Simulation summary

Formula & Space group & Functional & Electrons per atom (filled shells, Ga 4p) & Band centre from the Fermi level (filled shells, Ga 4p) [eV] \\
\hline
Ir3Zn2Ga2 & R-3m & DFT-r2SCAN & 2.3 & -4.33 \\